First-principles data

crystal & symmetry & case & theory & remark & result & experimental value \\
\hline
Ca2MgH6 & P-3m1 & - & HSE06 & - & formation enthalpy -0.44 eV/atom & - \\
BrCeSe & P4/nmm & - & SevenNet-l3i5 (machine-learned potential) & - & bulk modulus K 54 GPa & - \\
nickel digermanide & Pnnm & - & r2SCAN & - & density of states N(E) averaged over approximately E_F ± 0.4 eV 0.365 states/eV per atom & - \\
CaTlSCl & - & sheet & r2SCAN+rVV10 & - & a 4.033 Å; mean nearest-neighbour (NN) spacing 2.805 Å; distance between the outermost atomic planes 4.813 Å & - \\
Ir2SnPb intermetallic & P-6m2 & - & PET-OMat-S (machine-learned potential) & - & VRH shear modulus G 45.11 GPa; VRH Young's modulus 121.5 GPa; C11 158.3 GPa; C12 107.4 GPa; C13 113.3 GPa; C33 227.8 GPa & - \\
Fe3Pd4Ni intermetallic & I4/mmm & - & EAM (force field) & - & bulk modulus K 172 GPa & - \\
MnCu5 intermetallic & Amm2 & - & MACE-MPA-0 (machine-learned potential) & not the ground state & mean atomic volume 12.4 Å³/atom & - \\
ruthenium carbide RuC2 & Pmmn & - & PBEsol & - & formation enthalpy 0.51 eV/atom & - \\
Hf3Zr3PtPd intermetallic & R-3 & (2,2) superlattice & r2SCAN-L & - & density of states N(E) averaged over approximately E_F ± 0.4 eV 1.046 states/eV per atom & - \\
CdNiSn2N4 & I-4 & 1 + 1 superlattice & BEEF-vdW & - & density of states N(E) averaged over approximately E_F ± 0.4 eV 0.322 states/eV per atom; spin polarisation in the vicinity of the Fermi level -89.39 %; maximum spin magnetic moment on a single atom 1.376 μB & - \\
ordered Mg0.5Hg0.5S & I-42d & - & SOGGA & - & formation enthalpy -0.74 eV/atom & - \\
zinc hafnium tin oxide Zn2HfSnO6 & R3 & (2,2) superlattice & MS-B86bl & - & hole effective mass m_h* harmonically averaged over directions 2.478 m₀ & - \\
CaRhO & P42/mmc & - & r2SCAN & - & density of states N(E) averaged over approximately E_F ± 0.4 eV 0.650 states/eV per atom & - \\
Rb2KCu3AsP & R3m & - & LDA & doubtful: it includes the strain energy of another functional's geometry & formation enthalpy -0.22 eV/atom & - \\
Hf2Ga & I4/mcm & - & PBEsol & - & calculated electronic band gap 0.00 eV & band gap 0 eV (C16 (Al2Cu type), a metal, no gap) \\
Al2Co2Pt2TaTi & P2/m & (2,2) superlattice & MACE-MPA-0 (machine-learned potential) & - & bulk modulus K 201 GPa & - \\